InBr2 (Pnna): calculated and measured properties

### Density
| source | value | notes |
|---|---|---|
| r2SCANh | 4.17 g/cm³ | calculated |
| HSE06+D3 | 4.27 g/cm³ | calculated |
| r2SCAN+rVV10 | 4.4 g/cm³ | calculated |
| HSE06 hybrid DFT | 3.938 g/cm³ | calculated |
| measured | 4.22 g/cm³ | - |